Computed values

Compound & Space group & Case & Functional & Remark & Calculated band gap [eV] & measured \\
\hline
BeZn3N2O & P4/mmm, tetragonal & - & HISS & doubtful & 0.67 & - \\
PdF2-type NiF2 & Pa-3, cubic & - & evGW0@r2SCAN & - & 6.93 & NiF2 (P42/mnm): band gap = 9.0 eV \\
GaAlNp & P6/mmm, hexagonal & +1.2% biaxial strain in the (0001) plane & HISS & - & 0.00 & - \\
Y6CdMgSi4 & P4/mmm, tetragonal & - & HSE & - & 0.00 & - \\
PtMo2VTe8 & P2/m, monoclinic & - & DFT-LDA & - & 0.00 & - \\
InAl5As3Sb3 & P3m1 & - & GGA-PBEsol & - & 0.31 & - \\
AlInPAs & Pmm2, orthorhombic & - & QSGW & - & 2.13 & - \\
ordered Hg0.5Cd0.5Te & R3m, rhombohedral & on the lattice of PbCdTe2 & r²SCAN & - & 0.41 & - \\
cubic perovskite NbBaO3 & - & -1% biaxial strain in the (110) plane & DFT-LDA & - & 0.00 & - \\
Bi2SnTi6 & P-62m, hexagonal & - & HISS & - & 0.00 & - \\
AgCu2AsSe4 & I-42m & - & SG4 & - & 0.00 & - \\
ZnHgMgS3 & P3m1, trigonal & - & HSE06@PBE & - & 1.93 & - \\
Zr4NiPd3P4 & Fmm2 & - & rev-vdW-DF2 & - & 0.00 & - \\
CdPb3SeTe3 & Cm, monoclinic & +2% biaxial strain in the (001) plane & HSE & - & 1.16 & - \\
InPtMnTi & F-43m, cubic & - & PBEsol+DMFT & - & 0.00 & - \\
Tl2Ca6O & Fm-3m, cubic & - & GGA-PBEsol & - & 0.00 & - \\
CClN & I4mm, tetragonal & at 6 GPa & HSE06+D3 & - & 5.66 & - \\
NiCo6Fe2Lu3 & R-3m, rhombohedral & on the lattice of Y3Fe2Co6Ni & GGA-PBEsol & - & 0.00 & - \\
TiCo2Sn & P4/mmm & - & HSE & doubtful & 0.00 & - \\
CO2 & Pnma, orthorhombic & started as Pna21 & HSE06+D3 & - & 8.37 & - \\
Sr2AsF & R-3m, rhombohedral & - & HSE & - & 1.73 & - \\
ZrBa2GeO6 & P4/mmm, tetragonal & - & vdW-DF-C09 & - & 2.29 & - \\
HgTiMg2 & P4/mmm, tetragonal & - & GGA-PBEsol & - & 0.00 & - \\
Ti6Sc2N & Fm-3m, cubic & +3% uniaxial strain along [001] & HSE & - & 0.00 & - \\